{"compound": "Ni2Si", "space_group": "Pnma", "system": "Ag on Ni's site, the lowest of the inequivalent sites", "method": "r2SCAN", "Ag Bader charge [e]": -0.16, "local magnetic moment on Ag [μB]": 0, "relaxation volume [Å3]": 8.2, "d_min(Ag-Si) [Å]": 2.48, "d_min(Ag-Ni) [Å]": 2.59}